Computed values

Formula & Space group & Method & Computed min. direct gap minus Eg (TASK mGGA) [eV] \\
\hline
ZnCrO4 & Cmcm & TASK & 0.00 \\
Li3Sn2Cl7 & P1 & TASK & 0.07 \\
chalcopyrite CuGaTe2 & - & TASK & 0.00 \\
Li3SbS3 & R3m & TASK & 0.10 \\
CdCl2-type CdBr2 & - & TASK & 0.15 \\
Cs2RbYF6 & Fm-3m & TASK & 0.01 \\